Calculated properties

* AlNaFr2Cl6 (space group Fm-3m), lead atom occupying a sodium lattice site (Pb_Na), 1 in every 4 substituted: r2SCAN+rVV10 net magnetic moment of the simulation cell (spin only) 1 Bohr magnetons, largest local magnetic moment (spin contribution) 0.286 Bohr magnetons
* Lu2SiO5 (space group P2_1/c), copper atom occupying a silicon lattice site (Cu_Si), 1 in every 4 substituted: PBEsol+U net magnetic moment of the simulation cell (spin only) 2.999 Bohr magnetons, largest local magnetic moment (spin contribution) 0.946 Bohr magnetons
* MnCaCs2F6 (space group Fm-3m), neutral cesium vacancy (V_Cs), supercell size: 30 atoms: r2SCAN meta-GGA net magnetic moment of the simulation cell (spin only) 14 Bohr magnetons, largest local magnetic moment (spin contribution) 4.402 Bohr magnetons
* tetragonal AuLa₂LiO₂Te₂ (space group #115), neutral Au antisite on the Te site, simulation box of 32 atoms: mTASK (remark: doubtful) net magnetic moment of the simulation cell (spin only) 0.333 Bohr magnetons, largest local magnetic moment (spin contribution) 0.025 Bohr magnetons
* Al7GaSb8 (space group P3m1), titanium atom occupying an aluminum lattice site (Ti_Al) (site 3 of 7), 1 in every 21 substituted: PBE0-1/3 net magnetic moment of the simulation cell (spin only) 1 Bohr magnetons, largest local magnetic moment (spin contribution) 0.954 Bohr magnetons
* WMnBa2O6 (space group I4/mmm), nitrogen atom occupying an oxygen lattice site (N_O), 1 in every 18 substituted: r2SCAN meta-GGA (remark: not the ground state) net magnetic moment of the simulation cell (spin only) 14 Bohr magnetons, largest local magnetic moment (spin contribution) 4.317 Bohr magnetons
* CdI2-type NiO2, magnesium atom occupying a nickel lattice site (Mg_Ni), 1 in every 9 substituted: rVV10 net magnetic moment of the simulation cell (spin only) 2 Bohr magnetons, largest local magnetic moment (spin contribution) 0.217 Bohr magnetons
* WCaO4 (space group C2/c), hafnium atom occupying a calcium lattice site (Hf_Ca), 1 in every 4 substituted: r2SCAN meta-GGA (remark: doubtful: the moment doesn't fit the electron count, so bands are partly filled on this k-mesh) net magnetic moment of the simulation cell (spin only) 1.111 Bohr magnetons, largest local magnetic moment (spin contribution) 0.492 Bohr magnetons
* Be2MgTe3 (space group Cc), boron atom occupying a beryllium lattice site (B_Be) (site 1 of 2), 1 in every 12 substituted: r2SCAN meta-GGA net magnetic moment of the simulation cell (spin only) 1 Bohr magnetons, largest local magnetic moment (spin contribution) 0.327 Bohr magnetons
* Al2CaS2Se2 (space group Cccm), neutral calcium vacancy (V_Ca), supercell size: 56 atoms: DFT (PBEsol) (remark: doubtful) net magnetic moment of the simulation cell (spin only) 0.451 Bohr magnetons, largest local magnetic moment (spin contribution) 0.028 Bohr magnetons
* orthorhombic CuGeO3, hydrogen atom occupying an oxygen lattice site (H_O) (3-fold site), 1 in every 18 substituted: rVV10 (remark: not the ground state) net magnetic moment of the simulation cell (spin only) 5 Bohr magnetons, largest local magnetic moment (spin contribution) 0.642 Bohr magnetons
* W2NaRb3O8 (space group P-3m1), arsenic atom occupying an oxygen lattice site (As_O) (2-fold site), 1 in every 16 substituted: DFT (PBEsol) net magnetic moment of the simulation cell (spin only) 1 Bohr magnetons, largest local magnetic moment (spin contribution) 0.385 Bohr magnetons
* SnS2 (space group R-3m), lutetium atom occupying a tin lattice site (Lu_Sn) (site 1 of 2), 1 in every 12 substituted: rVV10 (remark: doubtful: the moment doesn't fit the electron count, so bands are partly filled on this k-mesh) net magnetic moment of the simulation cell (spin only) 0.504 Bohr magnetons, largest local magnetic moment (spin contribution) 0.052 Bohr magnetons
* HgZn3S3Te (space group Cm), neutral Hg vacancy, 32-atom cell: r2SCAN meta-GGA (remark: doubtful: the moment doesn't fit the electron count, so bands are partly filled on this k-mesh) net magnetic moment of the simulation cell (spin only) 0.667 Bohr magnetons, largest local magnetic moment (spin contribution) 0.121 Bohr magnetons
* L10 CoNi (space group P4/mmm), neutral O interstitial, 32-atom cell: N12 (remark: doubtful) net magnetic moment of the simulation cell (spin only) 34.41 Bohr magnetons
* Ni2PbPtO6 (space group R3), Al substituting for Pb, 1 in 4: HSE06 hybrid DFT net magnetic moment of the simulation cell (spin only) 1 Bohr magnetons, largest local magnetic moment (spin contribution) 1.717 Bohr magnetons
* Sc4CSe3 (space group Cmmm), V substituting for Sc (12-fold site), 1 in 16: HSE06 hybrid DFT net magnetic moment of the simulation cell (spin only) 1.543 Bohr magnetons, largest local magnetic moment (spin contribution) 2.129 Bohr magnetons
* infinite-layer NiLaO2, palladium atom occupying a nickel lattice site (Pd_Ni), 1 in every 8 substituted: HSE03 net magnetic moment of the simulation cell (spin only) 0.074 Bohr magnetons, largest local magnetic moment (spin contribution) 1.052 Bohr magnetons
* Ruddlesden–Popper Sn2Ba3O7, bismuth atom occupying a tin lattice site (Bi_Sn), 1 in every 4 substituted: r2SCAN meta-GGA (remark: doubtful) net magnetic moment of the simulation cell (spin only) 0.375 Bohr magnetons, largest local magnetic moment (spin contribution) 0.075 Bohr magnetons
* MnSrF6 (space group R-3m), sulfur atom occupying a fluorine lattice site (S_F), 1 in every 24 substituted: r2SCAN meta-GGA (remark: doubtful: the run may have ended in a false, metastable or unconverged electronic or spin state) net magnetic moment of the simulation cell (spin only) 13 Bohr magnetons
* CoCrO4 (space group C2/c), Nb substituting for Cr, 1 in 6: r2SCAN+rVV10 net magnetic moment of the simulation cell (spin only) 19 Bohr magnetons, largest local magnetic moment (spin contribution) 2.704 Bohr magnetons
* hexagonal perovskite Ta4Ba5O15, rhenium atom occupying a tantalum lattice site (Re_Ta) (3-fold site), 1 in every 4 substituted: r2SCAN+rVV10 net magnetic moment of the simulation cell (spin only) 2 Bohr magnetons
* SnMnLi2Se4 (space group I-4), neutral tin vacancy (V_Sn), supercell size: 32 atoms: r2SCAN meta-GGA net magnetic moment of the simulation cell (spin only) 0.000 Bohr magnetons, largest local magnetic moment (spin contribution) 4.135 Bohr magnetons
* fergusonite TaLuO4 (space group C2/c), ruthenium atom occupying a lutetium lattice site (Ru_Lu), 1 in every 4 substituted: BLYP net magnetic moment of the simulation cell (spin only) 1 Bohr magnetons, largest local magnetic moment (spin contribution) 0.828 Bohr magnetons
* H2HgNCl (space group Pmma), neutral interstitial nitrogen (N_i), supercell size: 40 atoms: r2SCAN+D3(BJ) net magnetic moment of the simulation cell (spin only) 1 Bohr magnetons, largest local magnetic moment (spin contribution) 0.342 Bohr magnetons
* ZnCd5S3Se3 (space group R3), antimony atom occupying a selenium lattice site (Sb_Se) (site 3 of 3), 1 in every 12 substituted: r2SCAN+D3(BJ)-ATM net magnetic moment of the simulation cell (spin only) 1 Bohr magnetons, largest local magnetic moment (spin contribution) 0.271 Bohr magnetons
* WO3 (space group Pm-3m), nickel atom occupying a tungsten lattice site (Ni_W), 1 in every 8 substituted: r2SCAN meta-GGA (remark: doubtful: the moment doesn't fit the electron count, so bands are partly filled on this k-mesh) net magnetic moment of the simulation cell (spin only) 2.593 Bohr magnetons, largest local magnetic moment (spin contribution) 0.356 Bohr magnetons
* ferropseudobrookite (Ti2FeO5), fluorine atom occupying an oxygen lattice site (F_O) (next to 1 Fe and 3 Ti), 1 in every 30 substituted: DFT (PBEsol) net magnetic moment of the simulation cell (spin only) 23 Bohr magnetons, largest local magnetic moment (spin contribution) 3.373 Bohr magnetons
* bridgmanite (MgSiO3), iron atom occupying a magnesium lattice site (Fe_Mg), 1 in every 8 substituted: DFT (PBEsol) net magnetic moment of the simulation cell (spin only) 4 Bohr magnetons, largest local magnetic moment (spin contribution) 3.406 Bohr magnetons
* ZnHgMgSe3 (space group P3m1), thallium atom occupying a mercury lattice site (Tl_Hg), 1 in every 4 substituted: DFT (PBEsol) (remark: doubtful: the moment doesn't fit the electron count, so bands are partly filled on this k-mesh) net magnetic moment of the simulation cell (spin only) 0.556 Bohr magnetons, largest local magnetic moment (spin contribution) 0.096 Bohr magnetons
* VMgO3 (space group Cmcm), arsenic atom occupying an oxygen lattice site (As_O) (4-fold site), 1 in every 18 substituted: r2SCAN+D3(BJ)-ATM net magnetic moment of the simulation cell (spin only) 5 Bohr magnetons, largest local magnetic moment (spin contribution) 0.789 Bohr magnetons
* AgSr2O2Br (space group R-3m), lead atom occupying a silver lattice site (Pb_Ag), 1 in every 4 substituted: r2SCAN meta-GGA net magnetic moment of the simulation cell (spin only) 1 Bohr magnetons, largest local magnetic moment (spin contribution) 0.084 Bohr magnetons